Crystal  Case  Method  Remark  C_Q (e²qQ/h) of ⁷¹Ga [MHz]
amorphous phase of InGaZnO₄ (3 K/ps quench)  Ga atom (bonded to 4 O; 2.10 Å from the defect) at an O vacancy holding one H (charge +1; as H on metal; the missing O was bonded to 1 In, 1 Ga and 1 Zn; nearest metals In at 1.7 Å, Ga at 2.1 Å, Zn at 2.2 Å, Zn at 2.8 Å and Ga at 3.0 Å)  LAK on r²SCAN geometries  such values missed their lab check; a learned potential made the glass  -16.4